Simulation summary

crystal; space group; functional; result
Sc2In; P-62m; r2SCAN; "plasma frequency 2.88 eV; rms Fermi velocity 3.31 ×10⁵ m/s; resistivity times mean free path 22.1 ×10⁻¹⁶ Ω m²; lowest plasma frequency 1.45 eV; highest plasma frequency 4.54 eV; resistivity times mean free path along best axis 9.66 ×10⁻¹⁶ Ω m²"
La2YAu3; No. 65; r2SCAN; "plasma frequency 4.44 eV; rms Fermi velocity 5.20 ×10⁵ m/s; resistivity times mean free path 13.8 ×10⁻¹⁶ Ω m²; lowest plasma frequency 3.89 eV; highest plasma frequency 4.93 eV; resistivity times mean free path along best axis 11.9 ×10⁻¹⁶ Ω m²"
Sr2Au6Ge3; No. 189; r2SCAN; "plasma frequency 3.80 eV; rms Fermi velocity 5.35 ×10⁵ m/s; resistivity times mean free path 20.5 ×10⁻¹⁶ Ω m²; lowest plasma frequency 3.17 eV; highest plasma frequency 4.82 eV; resistivity times mean free path along best axis 13.8 ×10⁻¹⁶ Ω m²"
CaPd5; No. 191; r2SCAN; "plasma frequency 4.92 eV; rms Fermi velocity 4.37 ×10⁵ m/s; resistivity times mean free path 9.69 ×10⁻¹⁶ Ω m²; lowest plasma frequency 4.50 eV; highest plasma frequency 5.68 eV; resistivity times mean free path along best axis 6.81 ×10⁻¹⁶ Ω m²"
YCu3Zn2; No. 65; r2SCAN; "plasma frequency 5.83 eV; rms Fermi velocity 6.10 ×10⁵ m/s; resistivity times mean free path 9.83 ×10⁻¹⁶ Ω m²; lowest plasma frequency 5.39 eV; highest plasma frequency 6.61 eV; resistivity times mean free path along best axis 7.81 ×10⁻¹⁶ Ω m²"
CoNiIr; No. 44; r2SCAN; "plasma frequency 5.52 eV; rms Fermi velocity 3.75 ×10⁵ m/s; resistivity times mean free path 7.43 ×10⁻¹⁶ Ω m²; lowest plasma frequency 4.48 eV; highest plasma frequency 6.81 eV; resistivity times mean free path along best axis 4.95 ×10⁻¹⁶ Ω m²"
Ba3PdP4; No. 71; r2SCAN+rVV10; "plasma frequency 1.31 eV; rms Fermi velocity 2.79 ×10⁵ m/s; resistivity times mean free path 85.9 ×10⁻¹⁶ Ω m²; lowest plasma frequency 0.55 eV; highest plasma frequency 1.92 eV; resistivity times mean free path along best axis 44.3 ×10⁻¹⁶ Ω m²"
PbPt2O4; P-1; r2SCAN; "plasma frequency 2.64 eV; rms Fermi velocity 3.21 ×10⁵ m/s; resistivity times mean free path 28.5 ×10⁻¹⁶ Ω m²; lowest plasma frequency 1.51 eV; highest plasma frequency 3.95 eV; resistivity times mean free path along best axis 17.5 ×10⁻¹⁶ Ω m²"
La2ScRhPd2Sn3; No. 38; r2SCAN; "plasma frequency 2.79 eV; rms Fermi velocity 3.98 ×10⁵ m/s; resistivity times mean free path 26.3 ×10⁻¹⁶ Ω m²; lowest plasma frequency 2.34 eV; highest plasma frequency 3.31 eV; resistivity times mean free path along best axis 18.3 ×10⁻¹⁶ Ω m²"
Ca3YHf2As6; No. 12; r2SCAN; "plasma frequency 2.65 eV; rms Fermi velocity 5.36 ×10⁵ m/s; resistivity times mean free path 39.4 ×10⁻¹⁶ Ω m²; lowest plasma frequency 2.11 eV; highest plasma frequency 2.89 eV; resistivity times mean free path along best axis 32.9 ×10⁻¹⁶ Ω m²"
CrMnFeSi; No. 216; r2SCAN; "plasma frequency 2.37 eV; rms Fermi velocity 1.57 ×10⁵ m/s; resistivity times mean free path 15.0 ×10⁻¹⁶ Ω m²; spin polarisation of current 100 %"
CrTi3Te6; No. 148; r2SCAN; "plasma frequency 1.40 eV; rms Fermi velocity 1.81 ×10⁵ m/s; resistivity times mean free path 49.0 ×10⁻¹⁶ Ω m²; lowest plasma frequency 0.95 eV; highest plasma frequency 1.58 eV; resistivity times mean free path along best axis 38.8 ×10⁻¹⁶ Ω m²"
CoPd2Te2; Ibam; r2SCAN; "plasma frequency 2.87 eV; rms Fermi velocity 4.07 ×10⁵ m/s; resistivity times mean free path 26.2 ×10⁻¹⁶ Ω m²; lowest plasma frequency 2.73 eV; highest plasma frequency 3.14 eV; resistivity times mean free path along best axis 24.5 ×10⁻¹⁶ Ω m²"
NiPdCu2; No. 59; r2SCAN; "plasma frequency 4.04 eV; rms Fermi velocity 3.76 ×10⁵ m/s; resistivity times mean free path 12.8 ×10⁻¹⁶ Ω m²; lowest plasma frequency 3.55 eV; highest plasma frequency 4.72 eV; resistivity times mean free path along best axis 10.3 ×10⁻¹⁶ Ω m²"
RhPdGe2; No. 11; r2SCAN; "plasma frequency 3.72 eV; rms Fermi velocity 4.92 ×10⁵ m/s; resistivity times mean free path 20.4 ×10⁻¹⁶ Ω m²; lowest plasma frequency 2.69 eV; highest plasma frequency 4.90 eV; resistivity times mean free path along best axis 14.4 ×10⁻¹⁶ Ω m²"
Ti2NbTe; P4/mmm; r2SCAN; "plasma frequency 3.69 eV; rms Fermi velocity 3.82 ×10⁵ m/s; resistivity times mean free path 15.6 ×10⁻¹⁶ Ω m²; lowest plasma frequency 2.94 eV; highest plasma frequency 4.84 eV; resistivity times mean free path along best axis 9.54 ×10⁻¹⁶ Ω m²"